Computed values

Mo(OH)F<sub>4</sub>(ads) → MoOF<sub>4</sub>(ads) + H(ads) on the Mo(110) surface by r2SCAN+rVV10//rev-vdW-DF2 (remark: the same calculation in rev-vdW-DF2 missed its lab check) → activation energy (E<sub>a</sub>) relative to the adsorbed reactant state 1.07 eV